amorphous InGaZnO4 (cooled at 270 K/ps), Ga atom (bonded to 4 O at 1.82 to 1.94 Å), defect-free, quenched sample 2
functional: LAK on r²SCAN geometries
remark: such values missed their lab check; a learned potential made the glass
⁷¹Ga C_Q: 20.4 MHz